Calculations on CaHf6TiCo6PtSb7As (No. 160) with DFT-r2SCAN yield a D_calc of 9.88 g/cm3.